[DFT-HSE06] orthorhombic Fe5Pt4Ni (Pmmm): net magnetization = 1.9 μ_B/atom
[DFT-r2SCAN] Co5Cu3 (R-3m), +0.75% biaxial strain in the (0001) plane: net magnetization = 1.1 μ_B/atom
[HSE12] Ce2Ir3PdSi4 (P-4m2), at 7.5 GPa: net magnetization = 0.2 μ_B/atom
[DFT-r2SCAN] orthorhombic YMnC2 (Cmcm), magnetic configuration: parallel: net magnetization = 0.5 μ_B/atom
[DFT-HSE06] trigonal Mn2RuC6P6 (P-31m): net magnetization = 0.0 μ_B/atom
[PBEsol+SOC] tetragonal InMn2Rh3 (P4/mmm): net magnetization = 1.4 μ_B/atom
[r2SCAN+SOC] CuAl2O4 (Fd-3m): net magnetization = 0.1 μ_B/atom
[DFT (LDA)] orthorhombic MoRuCoAl (Pmmm): net magnetization = 0.4 μ_B/atom
[DFT-PBEsol] Co4Si (I4/m), spins parallel (remark: doubtful): net magnetization = 0.8 μ_B/atom
[DFT (LDA)] cubic Mn2CoMg (F-43m) (remark: not the ground state; doubtful): net magnetization = 0.3 μ_B/atom
[DFT-PBEsol] rhombohedral Mn2S3 (R-3c), at a pressure of 1.5 GPa: net magnetization = 0.0 μ_B/atom
[DFT-r2SCAN] Ba2CoUO6 (Fm-3m): net magnetization = 0.3 μ_B/atom